gas-phase oxidative addition CuCp + CH3CH2I → Cu(C2H5)CpI by PBE0-D3(BJ)//ωB97X-D3(BJ) (remark: the same calculation in ωB97M-V missed its lab check on activation energies; backside and radical paths weren't searched) → activation enthalpy at 298 K relative to the separated reactants on the singlet surface -48.9 kJ mol⁻¹
gas-phase protolysis Pt(CH3)CpCl2 + HCl → PtCpCl3 + CH4 by ωB97M-V//ωB97X-D3(BJ) (remark: this method missed its lab check on activation energies) → activation enthalpy at 298 K relative to the separated reactants on the singlet surface 166.6 kJ mol⁻¹
the gas-phase abstraction Co(acac)2 + OH → Co(CH3C(O)CHC(CH2)O)(acac) + H2O, acac: acetylacetonate by r2SCAN-D4//ωB97X-D3(BJ) (remark: the same calculation in ωB97M-V missed its lab check on activation energies) → activation enthalpy at 298 K (from separated reactants, quintet path) -33.6 kJ/mol
homogeneous gas-phase protolytic reaction between Al(C₂H₅)(CH₃O)₂ and CH₃OH producing Al(CH₃O)₃ and C₂H₆ by ωB97M-V//ωB97X-D3(BJ) (remark: this method missed its lab check on activation energies) → activation enthalpy at 298 K relative to the separated reactants on the singlet surface -12.8 kJ mol⁻¹
oxidative addition reaction Pt(CH₃)₂(CO)₂ + H₂O → PtH(CH₃)₂(OH)(CO)₂ in the gas phase by ωB97M-V//ωB97X-D3(BJ) (remark: this method missed its lab check on activation energies) → activation enthalpy at 298 K relative to the separated reactants on the singlet surface 288.4 kJ mol⁻¹
the gas-phase ligand exchange ReCl5 + SiH2Cl2 → ReHCl4 + SiHCl3 by PBE0-D3(BJ)//ωB97X-D3(BJ) (remark: not checked against measurements; strong spin-orbit coupling is left out) → activation enthalpy at 298 K relative to the separated reactants on the triplet surface 47.9 kJ mol⁻¹
homogeneous gas-phase protolytic reaction between ReF₆ and HCl producing ReClF₅ and HF by CCSD(T)//ωB97X-D3(BJ) (remark: the same calculation in ωB97M-V missed its lab check on activation energies; strong spin-orbit coupling is left out; its basis overbinds saddles with such heavy atoms, so the barrier is probably too low) → activation enthalpy at 298 K relative to the separated reactants on the doublet surface 95.3 kJ mol⁻¹
homogeneous gas-phase protolytic reaction between B(CH₃)₃ and PH₃ producing CH₃B(CH₃)PH₂ and CH₄ by PBE0-D3(BJ)//ωB97X-D3(BJ) (remark: the same calculation in ωB97M-V missed its lab check on activation energies) → activation enthalpy at 298 K relative to the separated reactants on the singlet surface 90.6 kJ mol⁻¹
gas-phase protolysis Ti(N(CH3)2)2Cl2 + CH3OH → Ti(N(CH3)2)(CH3O)Cl2 + HN(CH3)2 by PBE0-D3(BJ)//ωB97X-D3(BJ) (remark: the same calculation in ωB97M-V missed its lab check on activation energies) → activation enthalpy at 298 K relative to the separated reactants on the singlet surface -9.0 kJ mol⁻¹
gas-phase silyl group transfer between HfF₄ and SiHCl₃ producing Hf(SiCl₃)F₃ and HF by ωB97M-V//ωB97X-D3(BJ) (remark: not checked against measurements; the saddle lies below the separated products) → activation enthalpy at 298 K relative to the separated reactants on the singlet surface 197.1 kJ mol⁻¹
homogeneous gas-phase protolytic reaction between TiF₂I₂ and HF producing TiF₃I and HI by CCSD(T)//ωB97X-D3(BJ) (remark: the same calculation in ωB97M-V missed its lab check on activation energies; its basis overbinds saddles with such heavy atoms, so the barrier is probably too low) → activation enthalpy at 298 K relative to the separated reactants on the singlet surface 34.1 kJ mol⁻¹
ReCl₅ + (CH₃)₃CNH₂ → Re((CH₃)₃CNH)Cl₄ + HCl (protonolysis, gas phase) by ωB97M-V//ωB97X-D3(BJ) (ωB97X-V for some structures) (remark: this method missed its lab check on activation energies; strong spin-orbit coupling is left out) → activation enthalpy at 298 K relative to the separated reactants on the triplet surface 0.3 kJ mol⁻¹